Simulation summary

- orthorhombic Ni<sub>2</sub>Si [Pnma], randomly placed interstitial O atoms, concentration of 6.2 per 100 host sites, no thermal vibrations, isotropic average: r²SCAN + Kubo-Greenwood on PBEsol geometries (remark: not checked against measurements) residual resistivity ρ<sub>0</sub> 128 μΩ·cm, residual resistivity per unit defect concentration 20 μΩ cm per % of sites
- gas-phase dissociation IrCp(CO)(SMe2) → IrCp(SMe2) + CO: B2GP-PLYP-D3(BJ)//ωB97X-D3(BJ) (remark: not checked against measurements; a ground state's spin is unsure) bond dissociation energy (BDE) at 0 K 3.12 eV